Simulation summary

HSE run on monoclinic HfO2 [P21/c], Mg on Hf's site next to Y on Hf's site, charge 0, spin 1/2, about C1 symmetry, nucleus: Hf with 7 O at 2.05 to 2.29 Å, 2.29 Å from the atom with the most spin (remark: the isotropic part lacks core polarization) finished: isotropic ¹⁷⁷Hf hyperfine coupling a = -7.69 MHz, axial ¹⁷⁷Hf hyperfine coupling b (A∥ = a + 2b) = 0.33 MHz